Compound  Case  Method  Shortest bond between an Ru atom of the adsorbate and an Ru atom of the surface [Å]  Shortest adsorbate-to-substrate O–Ru bond distance [Å]  Length of the Ru–O bond in the adsorbed state [Å]
RuO on I-precovered Ru(0001) (5.9 I/nm²)  1.02 nm² cell  rev-vdW-DF2  2.29  1.95  1.86